Computed values

Crystal  System  Method  Remark  Result
O vacancy with 2 N in place of 2 O beside it near the interface of amorphous Al₂O₃ on amorphous InGa₃Zn₂O₈  a-InGa₃Zn₂O₈ side of interface 1, d = 0.3 Å  TASK  one site in one model; one charge is only metastable; the same calculation in HSE06 missed its lab check  ε(0/-1) − E_VBM, a-InGa₃Zn₂O₈ 2.92 eV
H interstitial near the amorphous HfO₂/amorphous InGa₃Zn₂O₈ interface  0.6 Å from interface 2 in a-InGa₃Zn₂O₈, bonded to 1 O for q = +1 and to 1 Ga + 1 Hf for q = -1  HISS  one site in one model; one charge is only metastable; the same calculation in HSE06 missed its lab check  ε(+1/0) − E_VBM, a-InGa₃Zn₂O₈ 6.23 eV